Simulation summary

Calculations on F₆NiSrZn (P3̄1c) with r2SCAN+U (remark: without LO-TO splitting) yield a highest optical phonon frequency at Γ of 477 cm^-1.
Calculations on CoGa3 (P42/mnm) with r2SCAN yield an average linear coefficient of thermal expansion (CTE) at 100 K of 5.5 ×10⁻⁶ K⁻¹, an average linear coefficient of thermal expansion (CTE) at 200 K of 8.7 ×10⁻⁶ K⁻¹, an average linear coefficient of thermal expansion (CTE) at 300 K of 9.7 ×10⁻⁶ K⁻¹, an average linear coefficient of thermal expansion (CTE) at 400 K of 10.2 ×10⁻⁶ K⁻¹, an average linear coefficient of thermal expansion (CTE) at 500 K of 10.4 ×10⁻⁶ K⁻¹ and an average linear coefficient of thermal expansion (CTE) at 700 K of 10.7 ×10⁻⁶ K⁻¹.